rhombohedral COSe in R3m, no. 160 (on the lattice of COS) was studied in DD-r2SCANH, where its calculated smallest direct gap equals 7.106 eV.
K2TlPO4 in Imm2 was studied in r2SCAN, where its calculated smallest direct gap equals 4.244 eV.